formula & space group & case & theory & remark & result \\
\hline
F-bearing amorphous SiO$_2$, rearranged & - & one impact of a neutral 5 eV F atom, impacting along the normal, with in-plane distances of 0.56 Å from F (1.4 Å below the surface top) and 0.92 Å from Si (2.3 Å below the surface top), at 0 K & r²SCAN molecular dynamics & one trajectory, not a mean; a learned potential made the glass & maximum E$_{recoil}$ over all F atoms of the slab 3.51 eV \\
rutile stannic oxide & P4$_2$/mnm & vanadium at the tin position, charge 0, spin 1/2, about D2h symmetry, nucleus: O with 1 V at 1.97 Å and 2 Sn at 2.08 Å, 1.97 Å from the atom with the most spin, mean of 4 alike & PBEsol on HSE06 geometries & - & Fermi contact hyperfine coupling a$_{iso}$ of ¹⁷O -1.80 MHz; electron–nuclear dipolar coupling constant T for ¹⁷O (A∥ = A$_{iso}$ + 2T) -2.13 MHz; ¹⁷O quadrupole coupling constant 4.40 MHz; N↑ − N↓ in the atom's Voronoi cell -0.001 electrons \\
Hf$_{0.5}$Zr$_{0.5}$O$_2$-on-SiO$_2$ dielectric stack on the (001) surface of silicon & - & Si atom (bonded to 3 O at 1.69 to 1.78 Å and 1 Zr at 3.26 Å; 1.3 Å from the defect's centre; 0.7 Å into the amorphous SiO2 from the SiO2/Hf0.5Zr0.5O2 interface nearest the channel's lower face) at an O vacancy (charge 0; 0.1 Å into the amorphous Hf0.5Zr0.5O2 from the SiO2/Hf0.5Zr0.5O2 interface nearest the channel's lower face) in a stack & r²SCAN ΔSCF on HSE06 geometries & atoms' shifts narrowly missed their lab check; one small model of the interface; a final state kept from drawing electrons into an empty level; the frozen core made Si's shifts 12% too large in test molecules; includes this model's interface dipole & Si 2p binding energy minus its mean over interior atoms of the silicon without the defect 2.70 eV \\
SiF$_3$N(CH$_3$)$_2$ on the Si-terminated (110) surface of Mo$_5$Si$_3$ & - & - & detailed balance with unit sticking on rev-vdW-DF2 & this method missed its lab check on binding energies & desorption rate constant at 200 °C, log10(k/s⁻¹) 12.1; desorption rate constant at 300 °C, log10(k/s⁻¹) 12.8; desorption rate constant at 400 °C, log10(k/s⁻¹) 13.3 \\
m-hafnia & - & silicon at the hafnium position adjacent to carbon at the oxygen position, oxygen site having 4 hafnium neighbours, mean distance 2.20 Å, excess of spin-up over spin-down worth 0 μB at charge +2 and 1 μB at charge +1, charge +2 relaxed to a metastable form & HSE06 hybrid DFT & it has rearranged away from the named sites; one charge is never the lowest (negative U) & offset ΔQ of the potential energy curve minima for charge states +2 and +1 2.85 amu^½ Å; largest atomic displacement between the +2 and +1 charge states 0.15 Å \\
wurtzite aluminum nitride & - & vacancy on the nitrogen sublattice adjacent to germanium at the aluminum position, net magnetization 0 μB (q = +2), 1 μB (q = +1) & r2SCAN meta-GGA & - & offset ΔQ of the potential energy curve minima for charge states +2 and +1 2.64 amu^½ Å; largest atomic displacement between the +2 and +1 charge states 0.35 Å \\
reaction Hf(NH3)CpCl2* → Hf(NH3)CpCl* + Cl* on HfN(100) & - & - & non-spin-polarized r²SCAN+rVV10//rev-vdW-DF2 & the same calculation in rev-vdW-DF2 missed its lab check; these minima needn't be the lowest & E$_{TS}$ − E$_{min}$, with min the local minimum just before the transition state 0.240 eV; barrier of the reverse reaction from the nearest minimum on the product side of the transition state 0.488 eV \\
Cu in place of Al at the Σ = 7 (321) symmetric tilt grain boundary (tilt axis [$\bar{1}$11]) in CsCl-type RuAl & - & A = 1.00 nm² per solute & r2SCAN meta-GGA & not checked against measurements; the host has moments that may be an artifact & Δ(2γ_int) per solute atom in the Rice-Wang model, solute at its most stable site on either fracture surface (negative = embrittling) -0.23 eV; ΔW$_{sep}$ (solute at its lowest-energy fracture-surface site) -0.04 J m⁻²; fracture-surface segregation energy, lowest over the sites of both surfaces, relative to substitutional solute in bulk RuAl (negative = attractive) -0.65 eV \\